DFT results

Within r²SCAN+rVV10, the (01-12) surface of α (corundum, R-3c) Ga2O3 (bare, lowest termination found) (remark: not checked against measurements) is found to have an excess surface energy of 1.78 J/m².